According to r²SCAN, trigonal SrBa3Si2O8 (space group P-3m1) has an electron mass m* in the basal (ab) plane of 0.94 m0 and an electron effective mass me* along the c direction of 1.1 m0.
At the r²SCAN level, monoclinic TcK2Br2F4 (space group C2/m) shows an effective mass of electrons at an angle of 9° to [10−1] of 14 m0 and an electron effective mass along b of 26 m0.
According to r²SCAN, trigonal Cu2SrGeS4 (space group P3221) has an electron mass m* in the basal (ab) plane of 0.66 m0 and an electron effective mass me* along the c direction of 0.66 m0.
According to r²SCAN+U+rVV10, trigonal CrTlGeCl6 (space group P312) has an electron mass m* in the basal (ab) plane of 5.8 m0 and an electron effective mass me* along the c direction of 4.7 m0.